Computed values

When the (20-27) surface of Ti3Nb2C3N2 [P63mc] is calculated with r²SCAN, the surface energy per unit area is 2.57 J/m².
When the (111) Pt$_{6}$AlSn surface [Fm-3m] is calculated with r²SCAN, the surface energy per unit area is 1.61 J/m².
We ran r2SCAN+rVV10 on the (10-10) surface plane of lizardite-1T (Mg$_{3}$Si$_{2}$O$_{5}$(OH)$_{4}$) and found that its surface energy per unit area is 1.76 J/m².
We ran r²SCAN on the (11-20) TmScO$_{3}$ surface [R-3] and found that its surface energy per unit area is 1.48 J/m².
When the (10-1) surface of Ac2O3 [C2/m] is calculated with GGA-PBEsol, the surface energy per unit area is 0.79 J/m².
We ran r²SCAN on the (60-1) Sc$_{2}$Ga$_{2}$Hf$_{5}$O$_{16}$ surface [C2/m] and found that its surface energy per unit area is 1.09 J/m².
We ran r²SCAN on the (110) surface of Zr5Zn4 [I4/mmm] and found that its surface energy per unit area is 1.82 J/m².
We ran r2SCAN+rVV10 on the (100) Rb$_{3}$Ge$_{2}$Br$_{7}$ surface [P2$_{1}$/c] (another termination) and found that its surface energy per unit area is 0.21 J/m².